Simulation summary

At the r2SCAN+rVV10 level, the hexagonal WS2 (0001)/rhombohedral MoS2 (0001) interface shows a work of separation of 0.363 J/m², a shortest distance across of 3.54 Å and an interface dipole of -0.0322 eV.
According to r2SCAN+rVV10 with HSE06 band edges, tetragonal Ba2ZrS4 (001) on an orthorhombic YAlO3 (100) substrate has a valence offset (film less substrate) of 2.03 eV and a conduction offset (film less substrate) of -3.97 eV.
At the r2SCAN+rVV10 level, the tetragonal CuAl2 (110)/trigonal Se (10-10) interface (remark: this method failed a lab check: work of separation) shows a work of separation of 2.00 J/m².
According to r2SCAN+rVV10, the trigonal Se (10-10)/rhombohedral BaTiO3 (11-20) interface has a work of separation of 0.372 J/m², a shortest distance across of 2.67 Å and an interface dipole of 0.0961 eV.